NaYTc2O6 in Pmc2_1 / a switching path (energies and Berry phases in r2SCAN) / intrinsic ferroelectric switching field Esw 45.9 MV/cm
RhVO4H in P2/m / r²SCAN / ΔEf -1.64 eV/atom